DFT results

DFT-r2SCAN run on Sc2Ni3Cu3 (R32) finished: density of states within about 0.2 eV of the Fermi level = 0.561 states/eV per atom